Simulation summary

Within HSE06 on r2SCAN geometries, an O atom (bonded to 1 In and 2 Ga at 1.81 to 2.19 Å) in amorphous In-Ga oxide (In:Ga = 1:2) (defect-free, quenched sample 8) (remark: such values missed their lab check; a learned potential made the glass) is found to have a C_Q(¹⁷O) of 5.85 MHz.

Within LAK on r2SCAN geometries, an O atom (bonded to 1 Ga and 2 Zn; 3.42 Å from the defect) at an O vacancy holding one H (charge -1; as H on metal; the missing O was bonded to 1 In, 1 Ga and 2 Zn; nearest metals In at 2.0 Å, Zn at 2.0 Å, Zn at 2.1 Å, Ga at 2.2 Å and Zn at 3.4 Å) in amorphous In-Ga-Zn oxide (In:Ga:Zn = 1:1:2) (remark: such values missed their lab check; a learned potential made the glass; metals trap two of the electrons, and in HSE06 such forms are almost never as stable as charge +1) is found to have a C_Q(¹⁷O) of 4.12 MHz.

Within r²SCAN, an O atom (bonded to 3 In; 2.47 Å from the defect) at interstitial H (charge -1; as H on metal; nearest metals Ga at 1.6 Å, In at 2.3 Å, Zn at 2.7 Å, In at 2.8 Å and In at 3.3 Å) in In-Ga-Zn oxide (amorphous, 3:2:1 metal atomic ratio) (remark: such values missed their lab check; a learned potential made the glass; usually not the lowest form at this charge) is found to have a C_Q(¹⁷O) of 6.17 MHz and an EFG asymmetry parameter η of 0.38.

Within LAK on r2SCAN geometries, an O atom (bonded to 2 Ga and 1 Zn; 2.89 Å from the defect) at an O vacancy holding one H (charge -1; as H on metal; the missing O was bonded to 1 In, 1 Ga and 2 Zn; nearest metals Zn at 1.9 Å, Zn at 2.0 Å, Ga at 2.2 Å, In at 2.2 Å and Ga at 3.4 Å) in In-Ga-Zn oxide (amorphous, 1:4:1 metal atomic ratio) (remark: such values missed their lab check; a learned potential made the glass; metals trap two of the electrons, and in HSE06 such forms are almost never as stable as charge +1; includes a lasting rearrangement of the glass) is found to have a C_Q(¹⁷O) of 3.57 MHz.

An O atom (bonded to 2 In, 1 Ga and 1 Zn; 3.57 Å from the defect) at interstitial H (charge -1; as a hydroxyl; nearest metals Zn at 2.6 Å, In at 2.9 Å, In at 2.9 Å, Ga at 3.0 Å and In at 3.1 Å) in In-Ga-Zn oxide (amorphous, 3:1:1 metal atomic ratio) was studied in HSE06 on r2SCAN geometries (remark: such values missed their lab check; a learned potential made the glass; it may ionize in a larger cell; metals trap two of the electrons, and in HSE06 such forms are almost never as stable as charge +1), where its C_Q(¹⁷O) equals -2.31 MHz.

Within r²SCAN, an O atom (bonded to 4 In; 3.68 Å from the defect) at an O vacancy holding one H (charge -1; as H on metal; the missing O was bonded to 2 In and 2 Zn; nearest metals In at 1.7 Å, Zn at 1.9 Å, In at 2.1 Å, Zn at 2.4 Å and Ga at 3.4 Å) in amorphous InGaZnO$_{4}$ quenched at 3 K/ps (remark: such values missed their lab check; a learned potential made the glass; it may ionize in a larger cell; metals trap two of the electrons, and in HSE06 such forms are almost never as stable as charge +1; the sign means little, as η is near 1) is found to have a C_Q(¹⁷O) of 1.52 MHz and an EFG asymmetry parameter η of 0.96.

Within HSE06 on r2SCAN geometries, an O atom (bonded to 2 Ga and 1 Zn at 1.84 to 2.04 Å) in amorphous Ga-Zn-O with Ga:Zn = 2:1 (melt-quench model no. 7, without defects) (remark: such values missed their lab check; a learned potential made the glass) is found to have a C_Q(¹⁷O) of 5.45 MHz.

Within HSE06 on r2SCAN geometries, an O atom (bonded to 4 In; 3.38 Å from the defect) at an O vacancy (charge +2; the missing O was bonded to 2 In and 1 Ga; nearest metals In at 1.4 Å, In at 2.5 Å, Zn at 2.9 Å, Ga at 3.0 Å and Zn at 3.3 Å) in In-Ga-Zn oxide (amorphous, 5:1:3 metal atomic ratio) (remark: such values missed their lab check; a learned potential made the glass; includes a lasting rearrangement of the glass; the sign means little, as η is near 1) is found to have a C_Q(¹⁷O) of -1.08 MHz.

An O atom (bonded to 1 In and 2 Ga; 3.43 Å from the defect) at interstitial H (charge -1; as H on metal; nearest metals In at 1.8 Å, In at 2.0 Å, Ga at 2.8 Å, Ga at 2.8 Å and In at 3.2 Å) in amorphous In-Ga-O with In:Ga = 1:5 was studied in r²SCAN (remark: such values missed their lab check; a learned potential made the glass; usually not the lowest form at this charge; includes a lasting rearrangement of the glass; the sign means little, as η is near 1), where its C_Q(¹⁷O) equals -5.02 MHz and its EFG asymmetry parameter η equals 0.90.

Within LAK on r2SCAN geometries, an O atom (bonded to 2 Ga and 1 Zn; 1.85 Å from the defect) at an O vacancy (charge +2; the missing O was bonded to 2 Ga and 1 Zn; nearest metals Ga at 1.6 Å, Ga at 2.0 Å, Zn at 2.4 Å, Ga at 3.3 Å and Zn at 3.3 Å) in In-Ga-Zn oxide (amorphous, 1:3:6 metal atomic ratio) (remark: such values missed their lab check; a learned potential made the glass; includes a lasting rearrangement of the glass) is found to have a C_Q(¹⁷O) of -4.28 MHz.

Within HSE06 on r2SCAN geometries, an O atom (bonded to 1 In, 1 Ga and 2 Zn at 1.87 to 2.22 Å) in amorphous In-Ga-Zn oxide (In:Ga:Zn = 2:1:2) (defect-free, quenched sample 7) (remark: such values missed their lab check; a learned potential made the glass) is found to have a C_Q(¹⁷O) of -4.22 MHz.

Within r²SCAN, an O atom (bonded to 2 Ga and 2 Zn; 3.68 Å from the defect) at interstitial H (charge -1; as a hydroxyl; nearest metals Ga at 2.3 Å, Ga at 2.6 Å, Ga at 2.7 Å, Zn at 3.0 Å and Ga at 3.2 Å) in amorphous Ga-Zn oxide (Ga:Zn = 5:1) (remark: such values missed their lab check; a learned potential made the glass; metals trap two of the electrons; includes a lasting rearrangement of the glass) is found to have a C_Q(¹⁷O) of -3.14 MHz and an EFG asymmetry parameter η of 0.60.

Within r²SCAN, an O atom (bonded to 2 In and 2 Zn; 3.40 Å from the defect) at an O vacancy holding one H (charge -1; as H on metal; the missing O was bonded to 2 In and 2 Zn; nearest metals Zn at 1.8 Å, In at 2.3 Å, In at 2.4 Å, Zn at 2.7 Å and Zn at 3.6 Å) in amorphous In-Zn-O with In:Zn = 1:5 (remark: such values missed their lab check; a learned potential made the glass; it may ionize in a larger cell; metals trap two of the electrons, and in HSE06 such forms are almost never as stable as charge +1) is found to have a C_Q(¹⁷O) of 2.85 MHz and an EFG asymmetry parameter η of 0.85.

An O atom (bonded to 2 In and 1 Ga at 1.89 to 2.11 Å) in amorphous In-Ga-O with In:Ga = 3:1 (melt-quench model no. 8, without defects) was studied in r²SCAN (remark: such values missed their lab check; a learned potential made the glass), where its C_Q(¹⁷O) equals 4.24 MHz and its EFG asymmetry parameter η equals 0.06.

Within r²SCAN, an O atom (bonded to 2 In and 1 Ga; 3.84 Å from the defect) at interstitial H (charge +1; as a hydroxyl; nearest metals Ga at 2.5 Å, In at 2.7 Å, In at 2.9 Å, Zn at 3.1 Å and Ga at 3.1 Å) in In-Ga-Zn oxide (amorphous, 2:3:1 metal atomic ratio) (remark: such values missed their lab check; a learned potential made the glass) is found to have a C_Q(¹⁷O) of 5.06 MHz and an EFG asymmetry parameter η of 0.22.

Within HSE06 on r2SCAN geometries, an O atom (bonded to 2 In and 1 Ga; 2.85 Å from the defect) at an O vacancy holding one H (charge +1; as H on metal; the missing O was bonded to 3 In; nearest metals In at 2.1 Å, In at 2.2 Å, In at 2.9 Å, In at 3.7 Å and In at 3.7 Å) in In-Ga-Zn oxide (amorphous, 4:1:1 metal atomic ratio) (remark: such values missed their lab check; a learned potential made the glass) is found to have a C_Q(¹⁷O) of 5.75 MHz.